{"formula": "GeSi13", "sg": "R3", "xc": "DFT-PBEsol", "volume [Å^3/atom]": 20.2}
{"formula": "Ta2O5", "sg": "Pmm2", "case": "ε_[010] = +3%, uniaxial", "xc": "DFT-PBEsol", "average electron effective mass [m0]": 0.53}
{"formula": "Ca3RuFeO6", "sg": "R-3c", "xc": "PBE+U", "lattice parameter a [angstrom]": 9.340, "c-axis lattice parameter [angstrom]": 10.77}
{"formula": "Cd3HgTe4", "sg": "P3m1", "case": "(0001) in-plane biaxial strain of +1%", "xc": "PBE+D3", "theoretical E_g [eV]": 0.19, "measured": "Cd0.75Hg0.25Te (alloy, F-43m): optical gap 1.15 eV (film, electrodeposited as x = 0.72, annealed at 300 C with Hg loss, optical absorption)"}